Computed values

At the r²SCAN+rVV10 level, an adsorbed Fe monomer on graphene (remark: functionals disagree on its spin) shows a distance to the nearest C atom (at its lowest site) of 2.39 Å, a height above the clean surface's outermost atom (at its lowest site) of 1.94 Å, a Bader charge (at its lowest site) of 0.33 e and a magnitude of its Hirshfeld spin moment (at its lowest site) of 4.01 μB.